Simulation summary

- silicon, Er on a lattice site (Er_Si), q = -1, Er relaxed off-site, no electron–phonon scattering, defect density 1e20 cm⁻³: PBEsol (partly with r²SCAN force constants) + T-matrix and Boltzmann transport (remark: the same calculation in r2SCAN missed its lab check on dopants that give free carriers; from a small supercell, whose images affect the defect strongly; rough, as it relaxed to another structure than r2SCAN's; that move may be an artifact of one k-point; rough, as its distortion may be an artifact of one k-point) mean phonon-defect scattering rate at 1 THz (mass perturbation only) 1.1 ns⁻¹, mean phonon-defect scattering rate at 1.5 THz (mass perturbation only) 10 ns⁻¹, mean phonon-defect scattering rate at 2 THz (mass perturbation only) 140 ns⁻¹, mean phonon-defect scattering rate at 3 THz (mass perturbation only) 90 ns⁻¹, mean phonon-defect scattering rate at 4 THz (mass perturbation only) 51 ns⁻¹, mean phonon-defect scattering rate at 6 THz (mass perturbation only) 57 ns⁻¹
- intermetallic Li5Sn2 in R-3m, r2SCAN-optimized geometry: HSE06 + Boltzmann transport with a constant relaxation time (remark: the same calculation in r2SCAN missed its lab check on Hall coefficients for a constant mean free path) ordinary low-field Hall coefficient R_H for B ∥ a at 295 K (negative for electrons) 4.21 ×10⁻¹⁰ m³/C, initial slope dρ_H/dB of the ordinary Hall resistivity at 295 K for B ∥ c (negative if electron-like) 3.50 ×10⁻¹⁰ m³/C, direction-averaged ordinary low-field Hall coefficient R_H at 295 K (negative for electrons) 3.97 ×10⁻¹⁰ m³/C